First-principles data

formula	case	functional	remark	segregation energy from a substitutional site in bulk W (negative if bound) (most stable site) [eV]
Ta at the W Σ3 (112) symmetric tilt GB with [1-10] tilt axis (bcc)	one solute per 0.74 nm² of boundary area	r2SCAN	this method missed its lab check	0.02